DFT-r2SCAN predicts that the Cl–H complex (Cl_Te–H_i) in ZnTe (charge 0, C2v symmetry, atom: the defect's H, with 2 Zn as neighbours) has an on-site force constant along the stiffest axis (all other atoms fixed) of 8.09 eV/Å², an on-site IFC (intermediate axis, other atoms fixed) of 1.78 eV/Å², an on-site IFC (softest axis, other atoms fixed) of 1.16 eV/Å² and a harmonic ZPE(H) − ZPE(D) of 49 meV. r2SCAN+rVV10 gives a gain peak (mostly the Si-O stretch of O bonded to Hf and Si) in the infrared difference spectrum (after less before, reacting groups only, field normal to the surface, 20 cm-1 line width) of the step O-H* + HfCp(NMe2)3 → O-Hf(NMe2)3* + CpH on OH-terminated α-cristobalite SiO2(101) with 4.9 single Si-OH groups per nm² (1.6 nm² supercell) (remark: not checked against measurements; the product may have lower forms) a height-matched single-line IR intensity gained per simulation cell of 300 km/mol. HSE06 on r2SCAN+rVV10 geometries predicts that monoclinic (P21/c) Hf0.5Zr0.5O2 with Se on 3.12% of the anion sites (stress-free, one quasi-random Hf16Zr16O62Se2 cell) (remark: not checked against measurements) has a calculated band-gap energy (counting any defect levels) of 3.28 eV. DFT-r2SCAN predicts that an O atom (bonded to 4 In; 3.90 Å from the defect) at an O vacancy holding two H (charge +2; as one H on metal and a hydroxyl; the missing O was bonded to 3 In and 1 Ga; nearest metals In at 2.1 Å, Ga at 2.2 Å, In at 2.2 Å, In at 2.5 Å and In at 3.4 Å) in amorphous indium-gallium oxide (3:1 In:Ga) (remark: not checked against measurements; a learned potential made the glass; without the cell's charged background, about 0.2 eV higher per unit of positive charge; with the core hole its sign may differ) has an initial-state oxygen 1s core-electron binding energy minus its mean value in the film without defects of -0.18 eV and an initial-state O 1s core-level binding energy shift relative to the same atom in the defect-free structure of 0.10 eV. RPBE-D3//r2SCAN+rVV10 gives CF2 on the AlN(0001) surface with three F atoms per four top-layer Al (coverage 1.00 × 10¹⁴ cm⁻², molecular state) (remark: not checked against measurements; the slab has an unscreened polarization field; at best metastable, as a reacted form is lower in r2SCAN+rVV10; a bond of the surface opens) an energy of adsorption, negative when adsorption is favorable of -1.39 eV. r2SCAN+rVV10 gives sodium and yttrium co-doped ZnO, hexagonal BN-like polymorph with planarity enforced, 8.33% and 8.33% of cation sites respectively (zero pressure, one Zn40Na4Y4O48 SQS) (remark: not checked against measurements) a relative energy with respect to the wurtzite phase of 60.8 meV per formula unit. LAK on r2SCAN geometries predicts that an O atom (neighbours Ga at 1.88 Å (which has 4 O), Ga at 1.93 Å (4 O), In at 2.13 Å (6 O); 1.45 Å from the defect) at an O vacancy (charge +2; the missing O was bonded to 1 In and 2 Ga; nearest metals Ga at 1.7 Å, In at 2.3 Å, Ga at 2.9 Å, Ga at 3.0 Å and In at 3.5 Å) in amorphous In-Ga-Zn-O (In:Ga:Zn = 3:2:1) (remark: such values missed their lab check; a learned potential made the glass) has an electric quadrupole coupling constant C_Q of the O-17 nucleus of 5.93 MHz and an EFG tensor asymmetry of 0.58. PBEsol ΔSCF on r2SCAN+rVV10 geometries gives a C atom (bonded to 2 O and C) of intact adsorbed acetic acid on clean In0.5Ga0.5As(110) surface (coverage 0.69 × 10¹⁴ cm⁻²) (remark: not checked against measurements; the alloy is an ordered stand-in; less sure, as electrons probably drifted into a level that the hole pulls down) a ΔE_B(C 1s) relative to C coordinated by 2 O and one C in AcOH gas of -1.94 eV. LAK on r2SCAN geometries predicts that a Zn atom (bonded to 4 O; 3.67 Å from the defect) at an O vacancy holding one H (charge -1; as H on metal; the missing O was bonded to 3 In; nearest metals In at 1.9 Å, In at 2.2 Å, In at 2.2 Å, Zn at 3.5 Å and Zn at 3.5 Å) in amorphous In-Ga-Zn-O (In:Ga:Zn = 3:1:2) (remark: such values missed their lab check; a learned potential made the glass; it may ionize in a larger cell; metals trap two of the electrons, and in HSE06 such forms are almost never as stable as charge +1; includes a lasting rearrangement of the glass) has a ⁶⁷Zn NMR quadrupolar coupling parameter C_Q of -17.6 MHz. LAK on r2SCAN geometries gives an H atom (of a hydroxyl; nearest O at 0.967 and 2.52 Å; its O has Ga at 1.87 Å (which has 4 O), Zn at 2.04 Å (4 O)) at an O vacancy holding two H (charge +2; as one H on metal and a hydroxyl; the missing O was bonded to 2 Ga and 1 Zn; nearest metals Zn at 1.7 Å, Ga at 1.8 Å, Ga at 3.0 Å, Ga at 3.1 Å and Ga at 3.6 Å) in amorphous gallium-zinc oxide (1:1 Ga:Zn) (remark: such values missed their lab check, which had only other elements; a learned potential made the glass; includes a lasting rearrangement of the glass) an electric quadrupole coupling constant C_Q of the ²H nucleus of 0.301 MHz and an EFG tensor asymmetry of 0.06. DFT-r2SCAN gives an O atom (bonded to 2 In and 1 Zn; 3.60 Å from the defect) at an O vacancy (charge 0; the missing O was bonded to 4 In; nearest metals In at 2.0 Å, In at 2.1 Å, In at 2.5 Å, In at 2.7 Å and Ga at 3.4 Å) in amorphous In-Ga-Zn-O (In:Ga:Zn = 4:1:1) (remark: such values missed their lab check; a learned potential made the glass) an electric quadrupole coupling constant C_Q of the O-17 nucleus of 3.96 MHz and an EFG tensor asymmetry of 0.46. DFT-r2SCAN predicts that a Ga atom (bonded to 4 O at 1.84 to 1.90 Å) in amorphous indium-gallium oxide (1:2 In:Ga) (no defects, quench #7) (remark: such values missed their lab check; a learned potential made the glass) has a ⁷¹Ga quadrupolar coupling constant C_Q of -15.5 MHz and an EFG tensor asymmetry of 0.60. DD-r2SCAN predicts that the Lu–Lu complex (LuHf–LuHf) in monoclinic HfO2 (P2_1/c) (N↑ − N↓ equivalent to 1 μB at q = -1 and 0 μB at q = -2, higher-lying local minimum at q = -2) (remark: one charge is never the lowest (negative U); the pair isn't bound at some charges; from an extrapolated curve; such values missed their lab check) has a relaxation energy in charge state -1, from the equilibrium geometry of charge state -2 of 1.17 eV and a Huang-Rhys parameter for charge state -1, from the relaxed geometry of charge state -2 of 38. harmonic transition-state theory on optB88-vdW//rev-vdW-DF2 gives TaI5* → TaI4* + I* on Cl-precovered, Si-terminated TaSi2(10-12) (7.9 Cl/nm²) (1.53 nm² surface supercell) (remark: the same calculation in rev-vdW-DF2 missed its lab check on clean surfaces' barriers; the surface itself rearranges; counts from the reactant's rearranged layer; the top may be too high, as its layer is in a higher form than the reactant's; may include a further rebuilding of the surface; any barrier to entering the layer is left out; only an estimate, as no saddle converged; may be too fast, as any rise to the separated fragments isn't counted) a common logarithm of the reaction probability per surface collision from the gas phase at 300 °C, layer blocking not included of -6.1. HSE06 on r2SCAN geometries predicts that InN:S (P6₃mc) with [S] = 8.9×10²⁰ cm⁻³ (2.78% of N sites) (periodic dopants in charge state q = 0, undoped lattice parameters from r2SCAN, w/o SOC) (remark: not checked against measurements) has an electron–dopant coupling strength (RMS matrix element × cell volume, Δk = 0.55 Å⁻¹, 1.44 eV from the CB edge) of 35 eV Å³. HSE06 on r2SCAN geometries gives cubic SrTiO3 (Pm-3m) with Ge/(Ge+Ti) = 12.5% (2.1×10²¹ cm⁻³) (periodic dopants in charge state q = 0, undoped lattice parameters from r2SCAN, w/o SOC) (remark: not checked against measurements) a shift of the valence band maximum on doping, referenced to the host atomic cores of 0.020 eV, a valence-band-edge spectral weight after doping of 100 %, a Ge contribution to the valence band maximum of 0.0 %, a shift of the conduction band minimum on doping, referenced to the host atomic cores of 0.066 eV, a band-unfolding weight of the CBM state of 68 % and a proportion of the CBM wavefunction residing on Ge of 0.0 %. RPBE on rescaled r2SCAN geometries predicts that a freestanding 1.24-nm-thick (111)-oriented thin film of orthorhombic TiSi2 (Fddd) (a<b<c axis convention, 20 atomic layers, both sides ending in Si with the cut 0.28 Å above the next Si layer, ordered layer of adsorbed Cl (4.4 atoms/nm²) on the top surface, evaluated at 300 K for current along [1-10]) (remark: not checked against measurements; for the clean film: partly reconstructed from the ideal cut) has a ballistic conductance normalised by that of the bare film for the same transport direction of 0.926. DFT-r2SCAN predicts that Os at the Ti position (OsTi) in rutile (TiO2) (defect charge of +4) (remark: such values missed their lab check) has an initial-state O 1s core-level binding-energy shift relative to the perfect crystal, averaged over 4 atoms 1.8 Å from the defect center of 1.49 eV, an initial-state O 1s core-level binding-energy shift relative to the perfect crystal, averaged over 2 atoms 1.9 Å from the defect center of 0.99 eV, an initial-state ΔE_B(O 1s) w.r.t. perfect crystal (avg. of 4 atoms at r = 3.5 Å from defect center, lower-valued of 2 site types at this r) of -0.05 eV, an average initial-state O 1s core-level shift (CLS, binding-energy scale) from pristine bulk for 3 atoms in the shell 3.5 Å from the defect center, higher in value of the shell's 2 environments of 0.03 eV and an initial-state O 1s core-level binding-energy shift relative to the perfect crystal, averaged over 2 atoms 4.6 Å from the defect center of 0.22 eV. rev-vdW-DF2 predicts that an ordered monolayer of the alkyne C12H5F17 (R-C≡CH → RCC* + ½ H2, R = 1H,1H,2H,2H-perfluorodecyl) on pristine Co(0001) (molecules packed at 2.72 per nm², 1 to a cell) has a no. of gauche bonds in tails of 0 per cell, an average number of bonds to the surface of 6 per molecule and an average distance from the adsorbate's C to the surface Co atoms it is bonded to of 1.99 Å. rev-vdW-DF2 gives an ordered monolayer of the phosphonic acid C18H39O3P (R-PO(OH)2 → RPO3H* + H*, R = octadecyl, H* on a surface anion) on bare m-ZrO2(001) surface (remark: not checked against measurements; the surface may rebuild to a lower form; a small difference, which magnifies errors; at one density or more, includes a rearrangement of the surface; at one density or more, protons moved, so the layer isn't quite the equation's product) a ΔE per added molecule (2.48 → 3.73 molecules/nm², ΔE < 0 favorable) of -4.2 eV. PBEsol on r2SCAN+rVV10 geometries gives the Pt(111)/wz-Al0.67Sc0.33N(0001)/Pt(111) heterostructure under short-circuit conditions (8 cation planes thick, ordered alloy with zigzag chains of the rarer cation, fcc Pt strained to fit the film, single domain, with 1/3 O added for each outermost cation at its top interface, polarized away from the top interface) (remark: not checked against measurements; an interface reacted; includes any change in the interface's reconstruction) an energy relative to the stoichiometric interface (O2 reference at 0 K, uncorrected) of -3.01 eV per O added. HSE06 on r2SCAN geometries predicts that an O atom (bonded to 1 In, 1 Ga and 2 Zn; 3.62 Å from the defect) at an O vacancy holding two H (charge +2; as one H on metal and a hydroxyl; the missing O was bonded to 1 Ga and 3 Zn; nearest metals Zn at 1.8 Å, Zn at 1.9 Å, Ga at 2.2 Å, Zn at 2.9 Å and Ga at 3.3 Å) in amorphous In-Ga-Zn-O (In:Ga:Zn = 1:3:2) (remark: such values missed their lab check; a learned potential made the glass) has an electric quadrupole coupling constant C_Q of the O-17 nucleus of -1.56 MHz. transition-state theory with Eckart tunneling on CCSD(T)//ωB97X-D3(BJ) predicts that the vapor-phase ligand metathesis of ScBr3 with SiH2Cl2 giving ScHBr2 and SiHBrCl2 (remark: not checked against measurements; in ωB97M-V at 300 °C it's limited by the products' separation, so only an upper bound; its basis overbinds saddles with such heavy atoms, so the barrier is probably too low) has a log₁₀[k_∞(100 °C)/(cm³ molec⁻¹ s⁻¹)] of -28.3, a log₁₀[k_∞(200 °C)/(cm³ molec⁻¹ s⁻¹)] of -24.0, a log₁₀[k_∞(300 °C)/(cm³ molec⁻¹ s⁻¹)] of -21.2 and a log₁₀[k_∞(400 °C)/(cm³ molec⁻¹ s⁻¹)] of -19.3. a collision-limit estimate on ωB97M(2)//PBE0-D3(BJ) gives the gas-phase reaction ZrF(OMe)3 → ZrF(OMe)2 + OMe (remark: not checked against measurements) a log10 of an upper bound on the high-pressure rate constant in s⁻¹ at 200 °C of -33.0, a log10 of an upper bound on the high-pressure rate constant in s⁻¹ at 300 °C of -23.8 and a log10 of an upper bound on the high-pressure rate constant in s⁻¹ at 400 °C of -17.3. DFT-HSE06 predicts that O-vacancy defect near the interface between HfO2 and GaAs(110) (0.0 Å into the GaAs from interface 1, the upper (110) face of GaAs against HfO2, site bonded to 1 Ga + 1 Hf) (remark: one site in one model; a metastable level; this method missed its lab check) has a defect transition level above the valence band of GaAs for charge -1 → -2, without lattice relaxation after the transition of 1.59 eV, an ionic relaxation energy in charge state -2 after a vertical transition from charge state -1 of 0.36 eV, a defect transition level above the valence band of GaAs for charge -2 → -1, without lattice relaxation after the transition of 0.86 eV, an ionic relaxation energy in charge state -1 after a vertical transition from charge state -2 of 0.37 eV and an offset ΔQ of the potential energy minima in the configuration coordinate diagram, -1/-2 of 3.7 amu^½ Å. r2SCAN on HSE06 geometries gives As on Ga's site next to a vacancy of Ga in zinc-blende GaAs (F-43m) (charge -2, spin 1/2, about Cs symmetry, nucleus: Ga with 4 As at 2.44 to 2.49 Å, 10.07 Å from the atom with the most spin) (remark: rough, as it's sensitive to the k-mesh; the isotropic part lacks core polarization; in a test radical the isotropic part was over 25% off the all-electron value) an A_iso(⁶⁹Ga) of 44.0 MHz and an axial hyperfine coupling constant b of ⁶⁹Ga (with A∥ = a + 2b) of 2.15 MHz. DFT-HSE06 gives Re at the Ga position (ReGa) in GaP (net magnetization 1 μB (q = +1), 0 μB (q = 0)) (remark: such values missed their lab check) a luminescence band width at 0 K for capture of an electron by the defect with charge +1 of 0.13 eV and a full width at half maximum of the emission band at 0 K for hole capture at charge 0 of 0.12 eV. RPBE ΔSCF on r2SCAN+rVV10 geometries predicts that an N atom (bonded to 2 C and Ta; N-C 1.44 Å, N-Ta 2.06 Å) of intact adsorbed Ta(NMe2)5 on clean TiN(100) surface (coverage 0.86 × 10¹⁴ cm⁻²) (remark: not checked against measurements; the hole is probably overscreened in this small cell; a charge-transfer final state, so the main line may lie higher) has a core-level N 1s binding-energy shift (relative to N bonded to 2 C and Ta in gaseous Ta(NMe2)5, a mean over 5 such atoms, after adding the adsorbate-free surface's work function) of -1.86 eV. rev-vdW-DF2//r2SCAN+rVV10 gives the reaction Zr(OH)* + F* + H2O(g) → Zr(OH)2* + HF(g) at a top Zr atom (originally bonded to 6 F) on ZrF4(100) in the β phase (surface unit cell of 1.54 nm²) (remark: not checked against measurements) a reaction energy of the ligand's uptake of 0.29 eV. r2SCAN+rVV10 gives the band of the bend of IrH bonded to 9 Ir and Si (mixed with the rock of SiH2 bonded to three Ir; symmetric Ir-Si stretch of SiH2 bonded to three Ir; 2 modes per cell) at the reacting site before the step SiH3* → SiH2* + H* (earlier: SiH4 dissociates at its bond to H) on bare Ir(111) (1.0 nm² cell) (remark: such values missed their lab check in r2SCAN+rVV10; one H had left the Si atom beforehand, which the equation doesn't show) an intensity-weighted mean harmonic frequency of 402 cm⁻¹ and a ν̃_harm with H replaced by ²H of 312 cm⁻¹. PBEsol ΔSCF on r2SCAN+rVV10 geometries gives a surface P atom (bonded to 3 In, and to Si of the adsorbate; 0.4 Å below the adsorbate-free surface's top heavy atom) beside reacted SiH2I2 (split into H2ISi (on In and P) and I (on In)) on bare InP(110) (coverage 0.68 per nm²) (remark: its lab check passed, but had no case like this; other products may be lower) a P 2p3/2 binding energy (referenced to the vacuum level of the adsorbate-free surface, calibrated to one measured line) of 134.08 eV and a P 2p3/2 chemical shift referenced to the substrate's own P 2p3/2 line of 0.57 eV. HSE06 on r2SCAN geometries predicts that an O atom (bonded to 2 Ga and 1 Zn; 2.57 Å from the defect) at an O vacancy (charge +2; the missing O was bonded to 1 Ga and 3 Zn; nearest metals Zn at 2.2 Å, Ga at 2.2 Å, Zn at 2.2 Å, Zn at 2.6 Å and Ga at 3.2 Å) in amorphous In-Ga-Zn-O (In:Ga:Zn = 2:1:3) (remark: such values missed their lab check; a learned potential made the glass; includes a lasting rearrangement of the glass) has an electric quadrupole coupling constant C_Q of the O-17 nucleus of 5.65 MHz.